| Compound | Space group | System | Method | Remark | Result |
|---|---|---|---|---|---|
| CsRbPdC2 | P3m1, No. 156 | - | MACE-MPA-0 (machine-learned potential) | - | formation enthalpy -0.03 eV/atom |
| YbMn2Ge2 | I4/mmm | -1.6% biaxial strain in the (001) plane | DFT-r2SCAN | not the ground state | lattice strain Δd/d0 of the (001) planes 1.020 % |
| C10H6Te2 | P-1, No. 2 | (001) plane strained biaxially by -1.2% | r²SCAN+D3(BJ) | - | electron effective mass 1.62 m₀ |
| C24H20Si | P-42_1c, No. 114 | (110) plane strained biaxially by -0.5% | HSE06+D3 | - | computed electronic band gap 5.04 eV |